First-principles data

Within r2SCAN with HSE06 band edges, Pb on Si's site in alpha-Si3N4 (P31c) (on the 6c site with 4 N neighbours at a mean 1.74 Å, with the pure elements as reservoirs) (remark: not converged with the cell's size; not checked against measurements) is found to have a formation energy ΔEf with the Fermi level at the center of the bandgap of 7.07 eV and a most stable charge state with the Fermi level at midgap of 0.00 e.

Within r2SCAN with HSE06 band edges, interstitial Zn in α-Al2O3 (R-3c) (with the pure elements as reservoirs) (remark: a lower state may be missing; not checked against measurements) is found to have a formation energy ΔEf with the Fermi level at the center of the bandgap of 5.27 eV and a most stable charge state with the Fermi level at midgap of 2 e.

Within r2SCAN with HSE06 band edges, interstitial Ti in ferroelectric LiNbO3 (R3c) (with the pure elements as reservoirs) (remark: a lower state may be missing; the guest may have taken a host atom's site; not checked against measurements) is found to have a formation energy ΔEf with the Fermi level at the center of the bandgap of -6.90 eV and a most stable charge state with the Fermi level at midgap of 4 e.

Within rev-vdW-DF2 with HSE06 band edges, substitutional Ge (Ge(Si)) in diamond cubic Si (Δμi = 0 for all elements, relative to the elemental phases) (remark: not checked against measurements) is found to have a formation energy ΔEf with the Fermi level at the center of the bandgap of 0.08 eV and a most stable charge state with the Fermi level at midgap of 0.00 e.

Ge on In's site in zinc-blende InP (F-43m) (with the pure elements as reservoirs) was studied in HSE06 (remark: not checked against measurements), where its formation energy ΔEf with the Fermi level at the center of the bandgap equals 0.70 eV, its most stable charge state with the Fermi level at midgap equals 1 e and its formation energy (charge +1, Fermi level at VBM) equals -0.01 eV.

The Mg interstitial (Mg(i)) in tetragonal GeO2 (Δμi = 0 for all elements, relative to the elemental phases) was studied in r2SCAN with HSE06 band edges (remark: a lower state may be missing; not checked against measurements), where its formation energy ΔEf with the Fermi level at the center of the bandgap equals -1.56 eV and its most stable charge state with the Fermi level at midgap equals 2 e.

Within rev-vdW-DF2 with HSE06 band edges, interstitial C in cubic SrTiO3 (Pm-3m) (with the pure elements as reservoirs) (remark: the perfect host is probably unstable at 0 K; a lower state may be missing; not checked against measurements) is found to have a formation energy ΔEf with the Fermi level at the center of the bandgap of 0.69 eV and a most stable charge state with the Fermi level at midgap of 4 e.

Ge replacing In (Ge(In)) in hexagonal InN (Δμi = 0 for all elements, relative to the elemental phases) was studied in r2SCAN with HSE06 band edges (remark: an unsure finite-size correction; not checked against measurements), where its formation energy ΔEf with the Fermi level at the center of the bandgap equals -1.47 eV and its most stable charge state with the Fermi level at midgap equals 1 e.

Within HSE06, Zn replacing Y (Zn(Y)) in rhombohedral FOY (R-3m, no. 166) (Δμi = 0 for all elements, relative to the elemental phases) (remark: a hybrid suits this metal reservoir poorly; not checked against measurements) is found to have a formation energy ΔEf with the Fermi level at the center of the bandgap of 6.64 eV, a most stable charge state with the Fermi level at midgap of -1 e, a formation energy (charge +1, Fermi level at VBM) of 6.87 eV and a formation energy (charge -1, Fermi level at VBM) of 9.96 eV.

The Mg interstitial (Mg(i)) in tetragonal O3PbTi (Δμi = 0 for all elements, relative to the elemental phases) was studied in r2SCAN with HSE06 band edges (remark: a lower state may be missing; not checked against measurements), where its formation energy ΔEf with the Fermi level at the center of the bandgap equals -1.32 eV and its most stable charge state with the Fermi level at midgap equals 2 e.

B replacing O (B(O)) in sinoite (N2OSi2) (Δμi = 0 for all elements, relative to the elemental phases) was studied in rev-vdW-DF2 with HSE06 band edges (remark: not checked against measurements), where its formation energy ΔEf with the Fermi level at the center of the bandgap equals 8.73 eV and its most stable charge state with the Fermi level at midgap equals 0.00 e.

Ga replacing Si (Ga(Si)) in GeSi3 (P-4m2, no. 115) (ordered alloy, Wyckoff position 2g with 2 Si and 2 Ge neighbors at an average distance of 2.38 Å, chemical potentials of the pure elements) was studied in HSE06 (remark: not checked against measurements), where its formation energy ΔEf with the Fermi level at the center of the bandgap equals 0.39 eV, its most stable charge state with the Fermi level at midgap equals -1 e, its formation energy (charge 0, Fermi level at VBM) equals 0.64 eV and its formation energy (charge -1, Fermi level at VBM) equals 0.85 eV.

The F interstitial (F(i)) in As2Se3 (C2/m, no. 12) (Δμi = 0 for all elements, relative to the elemental phases) was studied in r2SCAN+rVV10 with HSE06 band edges (remark: a lower state may be missing; not checked against measurements), where its formation energy ΔEf with the Fermi level at the center of the bandgap equals -1.85 eV and its most stable charge state with the Fermi level at midgap equals -1 e.

The As interstitial (As(i)) in zincblende BP (F-43m, no. 216) (Δμi = 0 for all elements, relative to the elemental phases) was studied in r2SCAN with HSE06 band edges (remark: a lower state may be missing; not converged with the cell's size; not checked against measurements), where its formation energy ΔEf with the Fermi level at the center of the bandgap equals 9.41 eV and its most stable charge state with the Fermi level at midgap equals 0.00 e.

Within r2SCAN with HSE06 band edges, the P interstitial (P(i)) in ZB AsGa (Δμi = 0 for all elements, relative to the elemental phases) (remark: a lower state may be missing; not checked against measurements) is found to have a formation energy ΔEf with the Fermi level at the center of the bandgap of 3.44 eV and a most stable charge state with the Fermi level at midgap of 1 e.

Within r2SCAN with HSE06 band edges, As replacing Ti (As(Ti)) in rutile O2Ti (Δμi = 0 for all elements, relative to the elemental phases) (remark: not checked against measurements) is found to have a formation energy ΔEf with the Fermi level at the center of the bandgap of 5.84 eV and a most stable charge state with the Fermi level at midgap of 1 e.

Within HSE06, the Cl interstitial (Cl(i)) in AlAs4In3 (P-43m, no. 215) (chemically ordered alloy, elemental reservoirs (Δμi = 0 for all species)) (remark: a lower state may be missing; not checked against measurements) is found to have a formation energy ΔEf with the Fermi level at the center of the bandgap of 0.76 eV, a most stable charge state with the Fermi level at midgap of 1 e, a formation energy (charge +1, Fermi level at VBM) of 0.24 eV and a formation energy (charge -1, Fermi level at VBM) of 2.05 eV.

Within r2SCAN with HSE06 band edges, Pd replacing Ga (Pd(Ga)) in wurtzite GaN (P6_3mc, no. 186) (Δμi = 0 for all elements, relative to the elemental phases) (remark: not checked against measurements) is found to have a formation energy ΔEf with the Fermi level at the center of the bandgap of 5.22 eV and a most stable charge state with the Fermi level at midgap of 0.00 e.

Within rev-vdW-DF2 with HSE06 band edges, Hf replacing C (Hf(C)) in 4H-CSi (Wyckoff site 2b, CN = 4 (Si), d_avg = 1.88 Å, elemental reservoirs) (remark: not converged with the cell's size; not checked against measurements) is found to have a formation energy ΔEf with the Fermi level at the center of the bandgap of 8.44 eV and a most stable charge state with the Fermi level at midgap of 2 e.

Within r2SCAN with HSE06 band edges, Zr replacing B (Zr(B)) in Al7BN8 (Cm, no. 8) (chemically ordered alloy, elemental reservoirs (Δμi = 0 for all species)) (remark: not converged with the cell's size; not checked against measurements) is found to have a formation energy ΔEf with the Fermi level at the center of the bandgap of -2.41 eV and a most stable charge state with the Fermi level at midgap of 1 e.

Within HSE06, La replacing B (La(B)) in zincblende BN (Δμi = 0 for all elements, relative to the elemental phases) (remark: not converged with the cell's size; a hybrid suits this metal reservoir poorly; not checked against measurements) is found to have a formation energy ΔEf with the Fermi level at the center of the bandgap of 13.89 eV, a most stable charge state with the Fermi level at midgap of 0.00 e, a formation energy (charge +2, Fermi level at VBM) of 12.87 eV, a formation energy (charge +1, Fermi level at VBM) of 13.07 eV and a formation energy (charge 0, Fermi level at VBM) of 13.89 eV.

Within rev-vdW-DF2 with HSE06 band edges, the Ag interstitial (Ag(i)) in baddeleyite (O2Zr) (Δμi = 0 for all elements, relative to the elemental phases) (remark: a lower state may be missing; not checked against measurements) is found to have a formation energy ΔEf with the Fermi level at the center of the bandgap of 3.80 eV and a most stable charge state with the Fermi level at midgap of 1 e.

Within HSE06, Sb replacing Ga (Sb(Ga)) in GaInO4Zn (R3m, no. 160) (Δμi = 0 for all elements, relative to the elemental phases) (remark: not checked against measurements) is found to have a formation energy ΔEf with the Fermi level at the center of the bandgap of 1.52 eV, a most stable charge state with the Fermi level at midgap of 2 e, a formation energy (charge +2, Fermi level at VBM) of -1.51 eV and a formation energy (charge 0, Fermi level at VBM) of 3.92 eV.

Within rev-vdW-DF2 with HSE06 band edges, P replacing Sc (P(Sc)) in Al7N8Sc (Cm, no. 8) (chemically ordered alloy, elemental reservoirs (Δμi = 0 for all species)) (remark: not checked against measurements) is found to have a formation energy ΔEf with the Fermi level at the center of the bandgap of 2.37 eV and a most stable charge state with the Fermi level at midgap of 2 e.

The F interstitial (F(i)) in CdI2-type HfS2 (Δμi = 0 for all elements, relative to the elemental phases) was studied in rev-vdW-DF2 with HSE06 band edges (remark: a lower state may be missing; not checked against measurements), where its formation energy ΔEf with the Fermi level at the center of the bandgap equals -2.14 eV and its most stable charge state with the Fermi level at midgap equals -1 e.

Re replacing Mo (Re(Mo)) in rhombohedral MoS2 (Δμi = 0 for all elements, relative to the elemental phases) was studied in r2SCAN+rVV10 with HSE06 band edges (remark: not checked against measurements), where its formation energy ΔEf with the Fermi level at the center of the bandgap equals 1.65 eV and its most stable charge state with the Fermi level at midgap equals 1 e.

Within r2SCAN with HSE06 band edges, the Ti interstitial (Ti(i)) in Al7GaN8 (Cm, no. 8) (ordered alloy, at the chemical-potential limit that minimizes the defect formation energy, μ_Ti = -2.6 eV referenced to the element) (remark: a lower state may be missing; not checked against measurements) is found to have a formation energy ΔEf with the Fermi level at the center of the bandgap of 7.95 eV.

Interstitial W in InAl7N8 (Cm) (an ordered alloy, with the pure elements as reservoirs) was studied in r2SCAN with HSE06 band edges (remark: a lower state may be missing; not checked against measurements), where its formation energy ΔEf with the Fermi level at the center of the bandgap equals 8.29 eV and its most stable charge state with the Fermi level at midgap equals 2 e.

Within rev-vdW-DF2 with HSE06 band edges, La on Zn's site in Zn2SnO4 (P4122) (on the 4c site with 4 O neighbours at a mean 1.99 Å, with the pure elements as reservoirs) (remark: not converged with the cell's size; not checked against measurements) is found to have a formation energy ΔEf with the Fermi level at the center of the bandgap of -4.57 eV and a most stable charge state with the Fermi level at midgap of 1 e.

Interstitial P in monoclinic HfO2 (P21/c) (with the pure elements as reservoirs) was studied in rev-vdW-DF2 with HSE06 band edges (remark: a lower state may be missing; not checked against measurements), where its formation energy ΔEf with the Fermi level at the center of the bandgap equals 3.03 eV and its most stable charge state with the Fermi level at midgap equals 3 e.

Substitutional S (S(Te)) in trigonal Te (P3_121, no. 152) (Δμi = 0 for all elements, relative to the elemental phases) was studied in rev-vdW-DF2 with HSE06 band edges (remark: an unsure finite-size correction; not checked against measurements), where its formation energy ΔEf with the Fermi level at the center of the bandgap equals 0.20 eV and its most stable charge state with the Fermi level at midgap equals 0.00 e.

Within r2SCAN with HSE06 band edges, Na replacing Sn (Na(Sn)) in rutile O2Sn (P4_2/mnm, no. 136) (Δμi = 0 for all elements, relative to the elemental phases) (remark: not checked against measurements) is found to have a formation energy ΔEf with the Fermi level at the center of the bandgap of 7.65 eV and a most stable charge state with the Fermi level at midgap of -1 e.